## RhPdAuSn (space group No. 216)
r2SCAN meta-GGA results
L*: 76
a* coordinate in CIELAB color space: 2
b* (CIELAB color): 8
C*: 8

## Ba₇Sr₂ (space group No. 162)
r2SCAN meta-GGA results
average Bader volume of Ba: 63.4 Å^3
average Bader volume of Sr: 73.9 Å^3

## Sr4Ca4Mg (space group I4/mmm)
r2SCAN meta-GGA results
plasma energy: 2.94 eV
RMS Fermi velocity: 3.41 ×10⁵ m/s
ρ·λ: 21.2 ×10⁻¹⁶ Ω m²
minimum unscreened plasma frequency: 2.86 eV
Drude plasma energy (maximum over directions): 3.11 eV
resistivity–mean free path product along the best axis: 18.4 ×10⁻¹⁶ Ω m²

## Rh2Ir (space group I4/mmm)
r2SCAN meta-GGA results
average Bader volume of Rh: 13.5 Å^3
average Bader volume of Ir: 14.7 Å^3

## Sr₃Au₃Sn₂ (space group No. 63)
r2SCAN meta-GGA results
PDOS(EF) of strontium 4d orbitals per eV per atom of Sr: 0.58
PDOS(EF) of gold 5d orbitals per eV per atom of Au: 0.094
PDOS(EF) of tin 5s orbitals per eV per atom of Sn: 0.035
PDOS(EF) of tin 5p orbitals per eV per atom of Sn: 0.71

## RbDySnCl₆ (space group No. 149)
r²SCAN+rVV10 results
electron effective mass m*: 2.70 m_e

## SrCu₂GaF₈ (space group No. 2)
r²SCAN+U results
magnetisation μ0M: 0.073 T
spin polarisation at the Fermi level: -100 %

## BaIr₂GeAs (space group No. 107)
r2SCAN meta-GGA results
unscreened Drude ħω_p: 3.59 eV
lowest unscreened intraband plasma energy over electric-field directions: 2.99 eV
first (lowest) plasmon energy: 0.84 eV
width of the transparent region above the plasmon frequency: 0.00 eV
solar absorptivity of the opaque material: 55 %
VLT (10 nm film): 33 %

## Zr2CoSi (space group Pmc21)
r2SCAN meta-GGA results
V/N: 17.5 Å³ per atom

## FeB-type hafnium monosilicide
r2SCAN meta-GGA results
imaginary part of the dielectric constant due to interband transitions at 3 eV: 14
imaginary part of the dielectric constant due to interband transitions at 5 eV: 13

## C₁₄H₁₉NO (space group No. 7)
r²SCAN+rVV10 results
hole effective mass along a: 2.1 m_e
hole effective mass perpendicular to the ab plane: 38 m_e
hole effective mass along the b axis: 43 m_e

## RbAgZrCl₆ (space group No. 163)
r²SCAN+rVV10 results
4p-projected electron count per Rb site in the occupied bands: 6.0
occupied Rb 4p band center relative to the valence band maximum: -9.44 eV
4d-projected electron count per Ag site in the occupied bands: 9.9
occupied Ag 4d band center relative to the valence band maximum: -1.34 eV
4d-projected electron count per Zr site in the occupied bands: 2.3
3p-projected electron count per Cl site in the occupied bands: 5.5

## MnCo2 (space group P-3m1)
r2SCAN meta-GGA results
unscreened Drude ħω_p: 6.25 eV
first (lowest) plasmon energy: 15.58 eV
−ε′/ε″ (633 nm): 0.25
solar absorptivity of the opaque material: 35 %
VLT (10 nm film): 25 %
hyperbolic spectral bandwidth Δ(ħω): 0.00 eV

## Ca₂YOsO₆ (space group No. 14)
r2SCAN meta-GGA results
theoretical E_gap: 1.15 eV

## iron(III) oxyfluoride (space group No. 14)
r²SCAN+U results
V/N: 11.0 Å³ per atom

## LaSc₂Ag₂Sn₂ (space group No. 166)
r2SCAN meta-GGA results
remark: metallic, and in good metals electrons carry most of the heat
Pugh's ratio B/G: 1.68
speed of longitudinal sound waves: 4.25 km/s
shear-wave speed cs: 2.44 km/s
average acoustic velocity: 2.71 km/s
Debye temp.: 280 K
amorphous limit of the lattice thermal conductivity: 0.61 W/m·K

## W₂Pd₃Pt (space group No. 25)
r2SCAN meta-GGA results
bulk resistivity times mean free path along the axis where the product is largest: 23.5 ×10⁻¹⁶ Ω m²

## La4AsP2N (space group Cmcm)
r²SCAN+rVV10 shifted to the HSE06 gap results
RI at 589 nm (along a): 3.29
refractive index along the b axis at 589 nm: 3.51
refractive index along the c axis at 589 nm: 3.82

## Ta₃Ga₂C (space group No. 213)
r2SCAN meta-GGA results
plasma energy: 2.04 eV
RMS Fermi velocity: 3.23 ×10⁵ m/s
ρ·λ: 40.5 ×10⁻¹⁶ Ω m²

## Cu2Fe3V(PO4)6 (space group P1)
r²SCAN+U results
opposite-spin valence band edge below the VBM: 0.08 eV
opposite-spin conduction band edge above the CBM: 0.08 eV

## C20H16ClNO (space group P-1)
r²SCAN+rVV10 results
electron effective mass m*: 5.10 m_e

## C₂₂H₃₀NiS₄ (space group No. 2)
r²SCAN+rVV10 results
density of states effective mass for electrons: 6.7 m_e
300 K effective density of conduction-band states NC: 4.4e+20 cm^-3
E_CB2 − E_CB1: 1.12 eV
mh: 7.7 m_e
hole DOS mass mdh: 9.9 m_e
effective density of states in the valence band at room temperature: 7.8e+20 cm^-3

## Ru2CrGa (space group Fm-3m)
r2SCAN meta-GGA results
Ru–Cr nearest-neighbor distance: 2.58 Å
Ru–Ga nearest-neighbor distance: 2.58 Å

## Y₂Ti₂Ge₂C (space group No. 139)
r2SCAN meta-GGA results
unscreened Drude ħω_p: 2.22 eV
lowest unscreened intraband plasma energy over electric-field directions: 2.15 eV
first (lowest) plasmon energy: 16.50 eV
solar absorptivity of the opaque material: 51 %
VLT (10 nm film): 24 %
hyperbolic spectral bandwidth Δ(ħω): 0.00 eV